{"compound": "CaLaSn", "space_group": "P63/mmc", "method": "r2SCAN", "remark": "doubtful: the cell and its end members may not have kept one structure", "mixing energy relative to La2Sn and Ca2Sn in the P63/mmc structure [meV atom⁻¹]": 9.968}
{"compound": "T′-La2CuO4", "space_group": "I4/mmm", "system": "(100) surface, 9.9 Å film", "method": "PBEsol", "mean nearest-neighbor separation [Å]": 2.135, "extent of the slab's atomic coordinates along the surface normal [Å]": 8.061, "shortest interatomic distance d_min [Å]": 1.860}